r2SCAN run on trigonal Sr₂H₃Br (space group P3̄m1), on the lattice of Ba2H3Br finished: mean distance to the nearest neighbour = 2.726 Å, mean distance from the Sr site to its 7 nearest neighbours = 2.727 Å
r2SCAN run on cubic CrFe₄Co (space group F4̄3m), on the lattice of CrFe4Pd finished: mean distance to the nearest neighbour = 2.551 Å, mean distance from the Co site to its 16 nearest neighbours = 2.870 Å
r2SCAN+D3(BJ) run on monoclinic SiSe₂F₅ (space group C2/m), +0.75% shear strain between [100] and [010] finished: mean distance to the nearest neighbour = 1.841 Å, shortest distance from Se to its first shell of neighbours = 2.346 Å, longest distance from Se to its first shell of neighbours = 2.705 Å
r2SCAN+D3(BJ) run on CdI2-type ZrTe₂, +3% uniaxial strain along [11-20], other dimensions held finished: mean distance to the nearest neighbour = 2.901 Å, shortest distance from Te to its first shell of neighbours = 2.901 Å, longest distance from Te to its first shell of neighbours = 2.922 Å
r2SCAN run on orthorhombic CdSiAsP (space group I2₁2₁2₁), on the lattice of ZnSiAsP finished: mean distance to the nearest neighbour = 2.282 Å, mean distance from the Cd site to its 4 nearest neighbours = 2.494 Å
r2SCAN run on Ga3P2Sb (space group I-4m2), +2.4% biaxial strain in the (001) plane, other dimensions held finished: mean distance to the nearest neighbour = 2.470 Å, shortest distance from Sb to its first shell of neighbours = 2.621 Å, longest distance from Sb to its first shell of neighbours = 2.621 Å
HSE06 run on NaGaAs (space group C2/m), -3% biaxial strain in the (001) plane, other dimensions held finished: mean distance to the nearest neighbour = 2.603 Å, shortest distance from As to its first shell of neighbours = 2.488 Å, longest distance from As to its first shell of neighbours = 2.980 Å
r2SCAN run on rhombohedral KLaIn₂Br₆ (space group R3), on the lattice of KYIn2Br6 finished: mean distance to the nearest neighbour = 3.018 Å, mean distance from the La site to its 6 nearest neighbours = 2.939 Å
r2SCAN run on CsNbBr6 (space group R-3m), on the lattice of CsNbCl6 finished: mean distance to the nearest neighbour = 2.670 Å, mean distance from the Br site to its first shell of neighbours = 2.500 Å
r2SCAN run on tetragonal Nb₂RuAg (space group P4/mmm), on the lattice of Nb2RuNi finished: mean distance to the nearest neighbour = 2.730 Å, mean distance from the Ag site to its 12 nearest neighbours = 2.764 Å
r2SCAN run on trigonal HfW₄VN₆ (space group P3m1), on the lattice of HfTi4VN6 finished: mean distance to the nearest neighbour = 2.105 Å, mean distance from the W site to its 6 nearest neighbours = 2.148 Å
r2SCAN run on Hf3In (space group Pm-3n), on the lattice of Ta3In finished: mean distance to the nearest neighbour = 2.730 Å, mean distance from the Hf site to its 14 nearest neighbours = 3.082 Å
r2SCAN run on trigonal PtZn₂ (space group P3̄m1), on the lattice of PtAu2 finished: mean distance to the nearest neighbour = 2.728 Å, mean distance from the Zn site to its 12 nearest neighbours = 2.906 Å
r2SCAN run on 2H-ZnS, +4.5% shear strain between [0001] and [11-20] finished: mean distance to the nearest neighbour = 2.328 Å, shortest distance from Zn to its first shell of neighbours = 2.328 Å, longest distance from Zn to its first shell of neighbours = 2.342 Å
r2SCAN run on La6SbAs3Se2 (space group C2), on the lattice of Y6SbAs3Se2 finished: mean distance to the nearest neighbour = 2.903 Å, mean distance from the La site to its 6 nearest neighbours = 2.936 Å
PBEsol run on orthorhombic Al₂In (space group Pmmn), on the lattice of Mg2In finished: mean distance to the nearest neighbour = 2.948 Å, mean distance from the Al site to its first shell of neighbours = 3.199 Å
r2SCAN run on tetragonal CsKOsO₄ (space group I4̄), on the lattice of CsRbOsO4 finished: mean distance to the nearest neighbour = 2.101 Å, mean distance from the K site to its 4 nearest neighbours = 2.694 Å
r2SCAN run on tetragonal Pb₄ZnS₃Se₂ (space group I4mm), on the lattice of Pb4CdS3Se2 finished: mean distance to the nearest neighbour = 2.658 Å, mean distance from the Zn site to its 6 nearest neighbours = 2.807 Å
r2SCAN run on tetragonal AlHfTaO₆ (space group P4₂nm), on the lattice of ScHfTaO6 finished: mean distance to the nearest neighbour = 2.003 Å, mean distance from the Al site to its 6 nearest neighbours = 2.015 Å
HSE06 run on Be2Mg2SeTe3 (space group P-4m2), on the lattice of Be2Mg2STe3 finished: mean distance to the nearest neighbour = 2.498 Å, mean distance from the Se site to its 4 nearest neighbours = 2.334 Å
r2SCAN run on monoclinic Tl₂PdHgCl₆ (space group C2/m), +3% shear strain between [001] and [010] finished: mean distance to the nearest neighbour = 2.487 Å, shortest distance from Hg to its first shell of neighbours = 2.319 Å, longest distance from Hg to its first shell of neighbours = 2.319 Å
r2SCAN run on SrCo2P2 (space group P3221), on the lattice of SrIr2P2 finished: mean distance to the nearest neighbour = 2.427 Å, mean distance from the Co site to its 4 nearest neighbours = 2.319 Å
r2SCAN run on kotulskite (PdTe) (space group P6₃/mmc), +1% biaxial strain in the (0001) plane, other dimensions held finished: mean distance to the nearest neighbour = 2.830 Å, shortest distance from Pd to its first shell of neighbours = 2.830 Å, longest distance from Pd to its first shell of neighbours = 2.868 Å
r2SCAN run on BaCu2O2 (space group I41/amd), +2.25% shear strain between [001] and [100] finished: mean distance to the nearest neighbour = 1.986 Å, shortest distance from O to its first shell of neighbours = 1.823 Å, longest distance from O to its first shell of neighbours = 1.828 Å